Calculated properties

With PW91, we obtain for Sr2Pd5Cd5 (No. 187) a mean density of states in a window of roughly ±0.4 eV centred on EF of 0.399 states/eV per atom.

Calculations on Au2P3 (No. 12) (+3% uniaxial strain along [001]) with PBEsol yield an elastic strain energy of 3.276 meV/atom and a σ_uniaxial (tensile > 0) of 1.928 GPa.

With PET-OMat-S+D3(BJ) (machine-learned potential), we obtain for pyrite-type magnesium ditelluride (No. 205) (+0.75% biaxial strain in the (111) plane) an elastic strain energy of 0.875 meV/atom and an average in-plane stress (σxx + σyy)/2 (tensile > 0) of 0.644 GPa.

With GFN1-xTB (tight binding), we obtain for In4P3N (No. 215) an atomic volume of 24.2 Å^3/atom.

Calculations on InFeO3 (No. 221) with PBE yield an elastic stiffness c12 of 127.3 GPa, an elastic stiffness c44 of 69.70 GPa, a Poisson's ratio (Hill) of 0.327, a longitudinal wave speed cL in a polycrystal of 6.179 km/s, a speed of sound (shear waves, polycrystal) of 3.132 km/s and a θD from the mean sound velocity of 470.7 K.

Calculations on K2SeBr6 (potassium hexabromoselenate(IV)) (No. 225) (+2% uniaxial strain along [110], other dimensions held) with LDA yield an elastic strain energy of 1.092 meV/atom and a σ_uniaxial (tensile > 0) of 0.670 GPa.

With PET-OMat-S (machine-learned potential), we obtain for LiRuCd2 (No. 225) (on the lattice of LiRuIn2) a softest optical mode frequency at q = 0 (negative if unstable) of 124.7 cm⁻¹.

Calculations on Sn2PbSi (No. 160) (on the lattice of Sn2GeSi) with TPSS yield a computed energy gap of 0.00 eV.